Computed values

[r2SCAN] Rh2Pt (space group Pnma, no. 62): Rh 4d orbital occupancy per atom = 8.2, barycentre of the filled part of the Rh 4d band referenced to the Fermi energy = -2.98 eV, Pt 5d orbital occupancy per atom = 8.8, barycentre of the filled part of the Pt 5d band referenced to the Fermi energy = -3.99 eV
[r2SCAN] CoNiGa2 (space group P4/mmm): absorption cross section per unit volume of a small sphere in water from 400 to 700 nm = 19 μm²/μm³, absorption cross section per unit volume of a small sphere in water from 700 to 1350 nm = 9.2 μm²/μm³